Computed values

## Rb2Bi2O5 in P1
DFT-PBEsol results
remark: doubtful: the cells may differ in a second way, such as a distortion that only some of them made, so their differences needn't come from the stated change
ρ<sub>calc</sub>: 5.947 g/cm3
mean nearest-neighbour distance: 2.223 Å
lattice constant a: 5.899 Å
length of lattice vector b: 6.197 Å
cell parameter along the c axis: 6.473 Å
mean interatomic distance between rubidium and its 4 nearest neighbouring atoms: 2.847 Å

## WPt2 in P6/mmm
DFT-r2SCAN results
ρ<sub>calc</sub>: 20.63 g/cm3
mean nearest-neighbour distance: 2.611 Å
mean interatomic distance between tungsten and its 14 nearest neighbouring atoms: 2.872 Å

## NaLi2Au3C6 in R32
DFT-PBEsol results
ρ<sub>calc</sub>: 5.616 g/cm3
mean nearest-neighbour distance: 1.709 Å
lattice constant a: 6.812 Å
mean interatomic distance between lithium and its 6 nearest neighbouring atoms: 2.266 Å
mean interatomic distance between sodium and its 6 nearest neighbouring atoms: 2.599 Å

## SrCaCdP2 in Cmc21
DFT-r2SCAN results
ρ<sub>calc</sub>: 3.999 g/cm3
mean nearest-neighbour distance: 2.761 Å
lattice constant a: 4.276 Å
length of lattice vector b: 16.78 Å
cell parameter along the c axis: 6.990 Å
mean interatomic distance between cadmium and its 4 nearest neighbouring atoms: 2.660 Å

## Zr<sub>8</sub>N<sub>8</sub>TeSe<sub>3</sub> in Imm2, No. 44
DFT-r2SCAN results
ρ<sub>calc</sub>: 6.380 g/cm3
mean nearest-neighbour distance: 2.315 Å
lattice constant a: 3.670 Å
length of lattice vector b: 26.92 Å
cell parameter along the c axis: 6.357 Å
mean interatomic distance between selenium and its 12 nearest neighbouring atoms: 3.099 Å

## HgMgSe<sub>2</sub> in I-42d, No. 122
DFT-PBEsol results
ρ<sub>calc</sub>: 5.779 g/cm3
mean nearest-neighbour distance: 2.592 Å
lattice constant a: 6.011 Å
cell parameter along the c axis: 12.18 Å
mean interatomic distance between magnesium and its 4 nearest neighbouring atoms: 2.570 Å

## PdSeS in P3m1, No. 156
r2SCAN+D3(BJ) results
ρ<sub>calc</sub>: 6.544 g/cm3
mean nearest-neighbour distance: 2.449 Å
mean interatomic distance between selenium and its 3 nearest neighbouring atoms: 2.492 Å
mean interatomic distance between sulfur and its 3 nearest neighbouring atoms: 2.427 Å

## Rb<sub>4</sub>PtAsP in C2/m, No. 12
DFT-r2SCAN results
ρ<sub>calc</sub>: 3.905 g/cm3
mean nearest-neighbour distance: 2.971 Å
lattice constant a: 18.78 Å
length of lattice vector b: 5.846 Å
cell parameter along the c axis: 10.13 Å
cell angle beta (conventional cell): 100.4 °

## CsRbNp<sub>2</sub>Cu<sub>2</sub>S<sub>6</sub> in Amm2, No. 38
DFT-PBEsol results
ρ<sub>calc</sub>: 5.761 g/cm3
mean nearest-neighbour distance: 2.533 Å
lattice constant a: 10.07 Å
length of lattice vector b: 3.920 Å
cell parameter along the c axis: 14.78 Å
mean interatomic distance between cesium and its 13 nearest neighbouring atoms: 3.666 Å

## AgPt<sub>3</sub>Au<sub>4</sub>Al<sub>8</sub> in P1, No. 1
DFT-r2SCAN results
ρ<sub>calc</sub>: 10.61 g/cm3
mean nearest-neighbour distance: 2.530 Å
lattice constant a: 5.929 Å
length of lattice vector b: 6.392 Å
cell parameter along the c axis: 7.006 Å
mean interatomic distance between silver and its 11 nearest neighbouring atoms: 2.846 Å

## Hf<sub>3</sub>Pd<sub>3</sub>Bi<sub>2</sub>Sb in P-6, No. 174
DFT-r2SCAN results
ρ<sub>calc</sub>: 12.57 g/cm3
mean nearest-neighbour distance: 2.743 Å
lattice constant a: 7.123 Å
cell parameter along the c axis: 4.193 Å
mean interatomic distance between antimony and its 9 nearest neighbouring atoms: 2.818 Å
mean interatomic distance between bismuth and its 9 nearest neighbouring atoms: 2.909 Å

## CsLi<sub>3</sub>Ta<sub>2</sub>Nb<sub>2</sub>S<sub>12</sub> in C2/m, No. 12
DFT-HSE06 results
ρ<sub>calc</sub>: 4.579 g/cm3
mean nearest-neighbour distance: 2.486 Å
lattice constant a: 13.06 Å
length of lattice vector b: 9.235 Å
cell parameter along the c axis: 9.236 Å
cell angle beta (conventional cell): 135.0 °